Computed values

According to DFT (PBEsol), gallium replacing germanium (Ga_Ge) in Pt₂GeSi (Pmn2₁) (doped with 25% gallium) has a N(E) within ~0.4 eV of E_F of 0.234 states/eV per atom.
According to HSE06@PBE, the (100) face of Bi₂O₂S (I4/mmm) (7.6 Å thick) has a calculated band gap of 2.44 eV.
At the WC level, the (110) face of Mo₂Cr (I4/mmm) (4.3 Å thick) (remark: doubtful) shows a calculated band gap of 0.00 eV.
According to mBJ, InAlSb2 (R3m) has a calculated widest DOS gap near the Fermi level E_F of 1.082 eV and a calculated E_LUMO − E_HOMO of 1.082 eV.
According to optB88-vdW, a neutral Hf vacancy (site 2 of 2) in Hf4ZrTi3S16 (P-3m1) (24-atom cell) (remark: doubtful) has a total magnetization of the cell of 2.024 Bohr magnetons and a largest local magnetic moment (spin contribution) of 0.305 Bohr magnetons.
At the PBE+D3(BJ) level, tin replacing thallium (Sn_Tl) in Li₅TlIn (R3m) (1 in every 4 substituted) (remark: doubtful: it includes the strain energy of another functional's geometry) shows a substitution energy of -0.74 eV.
According to DFT (PBE), the (10-10) surface of Ti3Ta3Ru4Cu2 (P-3m1) (3.8 Å film) has a specific surface energy of 2.29 J m⁻².
According to PET-OMAD-S (machine-learned potential), neutral antisite hafnium on the beryllium sublattice (Hf_Be) (site 2 of 3) in Be₁₀HfZr (P6/mmm) (36-atom cell, chemical potentials of the pure elements) has a defect formation enthalpy ΔH_f of 3.98 eV.